Computed values

Calculations on Al4Co6CuNi (space group I4/mmm) with HSE12s (remark: doubtful: the cell isn't fully relaxed) yield a calculated band gap of 0.0 eV.
Calculations on a 2D sheet of GeSnTe3 (space group P-31m) (2 ML) with hybrid DFT (HSE06) yield a work function of 5.0 eV.
With OFR2, we obtain for a neutral In vacancy in BiIn2Te (space group R-3m) (28-site supercell, all Δμ = 0 relative to the elemental phases) (remark: doubtful: it includes the strain energy of another functional's geometry) a formation energy of 1.0 eV.
Calculations on the (0001) surface of Cu2Ni3Ge2 (space group R-3m) (12.3 Å film) with r²SCAN+rVV10 yield a density of states within about 0.2 eV of the Fermi level of 0.402 states/eV per atom.
Calculations on C2InSnY4 (space group P-6m2) with hybrid DFT (HSE06) yield a calculated band gap of 0.0 eV.
With r²SCAN+SOC, we obtain for a neutral Ti vacancy in C2TiZr2 (space group C2/m) (30 atoms/cell) a density of states within about 0.4 eV of the Fermi level of 0.516 states/eV per atom.
With DFT-PBEsol, we obtain for the (010) surface of Ba2Cu2HfS5 (space group C2/m) (7.8-Å-thick slab) an ionization potential of 4.2 eV.
Calculations on a neutral Sr vacancy in Cu2MgSr (space group P63/mmc) (32 atoms/cell) with DFT (r2SCAN) yield a density of states within about 0.4 eV of the Fermi level of 0.444 states/eV per atom.
With DFT (r2SCAN), we obtain for neutral antisite Pt on the Ag sublattice (site 5 of 7) in Ag14PdPt (space group Amm2) (32 atoms/cell) a mean outward shift of the defect site's first shell of neighbours of -0.018 Å and a largest shift of a host atom of 0.054 Å.
Calculations on a neutral Te vacancy (site 1 of 8) in ordered Cd0.875Zn0.125Te (space group P3m1) (48 atoms/cell) with DFT (r2SCAN) yield a calculated widest gap near the Fermi level of 1.080 eV and a calculated gap between filled and empty levels of 1.080 eV.
Calculations on IrLaOSb (space group P4/nmm) with DFT-PBEsol yield a bulk modulus of 96 GPa.
With N12, we obtain for Sb at the Co position in Heusler Co2FeSi (1 of 16 replaced) (remark: doubtful) a net spin moment of the cell of 38.2 μB.